First-principles data

* rhombohedral YOF in R-3m, rhombohedral, interstitial argon atom (Ar_{i}): DD-RSH-CAM d_min(Ar–O), q = +1 2.23 Å, d_min(Ar–F), q = 0 2.45 Å, d_min(Ar–F), q = -2 2.46 Å